With PBE, we obtain for Fe2Ni (110) (I4/mmm) (8.8 Å thick) an E_surf of 2.34 J/m2. Calculations on the (11-20) surface of Hg2SSe (P3m1) (8.7 Å film) with PBE+D4 (remark: doubtful: it includes the strain energy of another functional's geometry) yield an E_surf of 0.27 J/m2.